Simulation summary

a Si dangling bond (backed by three N) near the interface of Si3N4 on the polar faces of Al0.25Ga0.75N, 5.1 Å into the amorphous Si3N4 from interface 2, the N face, (000-1), of Al0.25Ga0.75N against Si3N4, total charge 0, reaction: Si• + NH3 → Si-NH2 + H
functional: r²SCAN
remark: one path at one site in one model; the bonds that change differ from those named; not checked against measurements
energy of the transition state relative to the neutral dangling bond alone and NH3 in the gas: 0.80 eV
energy of the final state relative to the neutral dangling bond alone and NH3 in the gas: 0.59 eV

Si dangling bond with three Si back-bonds in the near-interface region of Si(001) covered by Al2O3, 0.5 Å into the Si from interface 2, the lower (001) face of Si against Al2O3, total charge 0, reaction: Si• + NH3 → Si-NH2 + H
functional: LC-ωPBE
remark: one path at one site in one model; the bonds that change differ from those named; not checked against measurements
energy of the transition state relative to the neutral dangling bond alone and NH3 in the gas: 0.80 eV